DFT results

formula, case, functional, remark, initial-state oxygen 1s core-electron binding energy minus its mean value in the film without defects [eV], initial-state O 1s core-level shift (CLS) from the same atom's binding energy in the pristine structure [eV]
amorphous InGaZnO4 (a-InGaZnO4), "O atom (bonded to 1 In, 2 Ga and 1 Zn; 3.33 Å from the defect) at an O vacancy holding one H (charge -1; as H on metal; the missing O was bonded to 2 In, 1 Ga and 1 Zn; nearest metals In at 1.6 Å, In at 2.0 Å, Zn at 2.2 Å, Ga at 3.3 Å and Ga at 3.4 Å)", r²SCAN, "not checked against measurements; a learned potential made the glass; metals trap two of the electrons, and in HSE06 such forms are almost never as stable as charge +1; without the cell's charged background, about 0.2 eV higher per unit of positive charge; with the core hole its sign may differ", 0.10, -0.30